First-principles data

Calculations on B19 VPt [Pmma] with DFT (r2SCAN) yield a density of 14.26 g/cm³, a cohesive energy of 5.84 eV/atom and a states at Fermi level of 0.851 per eV per atom.
Calculations on orthorhombic GaNO₄Sn [Pmn2₁] with r2SCAN+rVV10 yield an energy of formation of -1.58 eV per atom.